Simulation summary

When IrPtNiGa (P4/nmm) is calculated with PBEsol, the N(E) within ~0.2 eV of E$_F$ is 1.017 states/eV per atom, the spin polarization P close to the Fermi level is -26.24 % and the maximum site-projected spin moment is 0.573 μB.

We ran SG4 on the Cu-Bi compound Cu$_3$Bi (P6$_3$/mmc) and found that its N(E) within ~0.2 eV of E$_F$ is 0.301 states/eV per atom.

We ran vdW-DF-cx on BaLaMn2S5 (P4/mmm) (+1.5% biaxial strain in the (001) plane) and found that its N(E) within ~0.2 eV of E$_F$ is 0.313 states/eV per atom, its spin polarization P close to the Fermi level is 5.10 % and its maximum site-projected spin moment is 3.916 μB.

We ran PBEsol on the Zn-Pr-Bi compound Zn$_3$PrBi$_2$ (P-3m1) (ε$_{biax}$ = +2.4% in the (0001) plane) and found that its N(E) within ~0.2 eV of E$_F$ is 1.543 states/eV per atom, its spin polarization P close to the Fermi level is 79.29 %, its maximum site-projected spin moment is 2.127 μB, its E$_{strained}$ − E$_{unstrained}$ is 8.898 meV per atom and its average in-plane stress (tensile positive) is 2.658 GPa.

When the Zr-Co-Mg-Zn compound Zr$_2$Co$_4$MgZn (Amm2) is calculated with HISS, the N(E) within ~0.2 eV of E$_F$ is 0.085 states/eV per atom.

We ran r2SCAN+rVV10 on Sc2Rh4ZnSn (R-3m) and found that its N(E) within ~0.2 eV of E$_F$ is 0.168 states/eV per atom.

We ran PBEsol on HfNbF6 (Fm-3m) (-0.5% biaxial strain in the (111) plane) and found that its N(E) within ~0.2 eV of E$_F$ is 1.222 states/eV per atom, its E$_{strained}$ − E$_{unstrained}$ is -0.017 meV per atom and its average in-plane stress (tensile positive) is 0.019 GPa.

When the Co-Ni-In compound CoNi$_2$In (I-4m2) is calculated with AM05, the N(E) within ~0.2 eV of E$_F$ is 1.403 states/eV per atom, the Fermi-surface average of v$_F$ is 1.769 10⁵ m/s, the spin polarization P close to the Fermi level is -71.35 % and the maximum site-projected spin moment is 1.257 μB.

When Ta4Ti3 (P6/mmm) is calculated with PBEsol, the N(E) within ~0.2 eV of E$_F$ is 1.472 states/eV per atom.

When hcp Cd is calculated with PBEsol (remark: doubtful: it relaxed to a cell whose proportions differ from the given one's by over 8%), the N(E) within ~0.2 eV of E$_F$ is 0.283 states/eV per atom and the Fermi-surface average of v$_F$ is 11.83 10⁵ m/s.

When Ru3Al2Si (Cmmm) (+3% biaxial strain in the (100) plane) is calculated with r2SCAN, the N(E) within ~0.2 eV of E$_F$ is 0.579 states/eV per atom, the E$_{strained}$ − E$_{unstrained}$ is 30.14 meV per atom and the average in-plane stress (tensile positive) is 11.95 GPa.

We ran LDA (VWN) on the Na-Au-Zn compound NaAu$_5$Zn (I-4m2) (at the lattice parameters of SrAu$_5$Zn) (remark: doubtful: the k-mesh, or the interpolation on it, may be too coarse) and found that its N(E) within ~0.2 eV of E$_F$ is 0.254 states/eV per atom.